Computed values

According to AM05, Ca₃MgO (space group Pm3̄m, no. 221) (same cell size and shape as Ba₃MgO) has a N(E) within ~0.2 eV of EF of 0.562 states/eV per atom.

At the AM05 level, La₃YO (space group Pm3̄m, no. 221) (under 0.5 GPa pressure) shows a N(E) within ~0.2 eV of EF of 0.831 states/eV per atom.

At the r2SCAN+rVV10 level, TiMo7 (space group P4/mmm) (-3% biaxial strain in the (001) plane) shows a N(E) within ~0.2 eV of EF of 0.486 states/eV per atom, a strain energy Es of 47.76 meV/atom and an avg. in-plane stress (+ = tension) of -17.22 GPa.

According to WC, Hf₂V₃Cu (space group R3̄m, no. 166) (same cell size and shape as Hf₂V₃Pt) has a N(E) within ~0.2 eV of EF of 1.148 states/eV per atom.

According to rVV10, Cu2MoBr6 (space group R-3) has a N(E) within ~0.2 eV of EF of 0.531 states/eV per atom, a spin polarization near the Fermi level of 97.86 %, a polycrystalline shear modulus in the Voigt-Reuss-Hill approximation of 8.11 GPa, a Hill-averaged Young's modulus of 21.80 GPa, an elastic modulus C11 of 44.82 GPa and an elastic modulus C12 of 26.51 GPa.

At the LDA level, HfMoN₂ (space group Pmma, no. 51) shows a N(E) within ~0.2 eV of EF of 0.313 states/eV per atom.

According to LDA, BaVNiP2 (space group I-4m2) has a N(E) within ~0.2 eV of EF of 0.522 states/eV per atom, a spin polarization near the Fermi level of 41.92 % and a maximum site-projected spin moment of 0.857 Bohr magnetons.

At the r2SCAN level, ordered Hf₀.₅Zr₀.₅B (space group P4/mmm, no. 123) shows a N(E) within ~0.2 eV of EF of 0.532 states/eV per atom and an average electron speed at the Fermi level of 6.938 10⁵ m/s.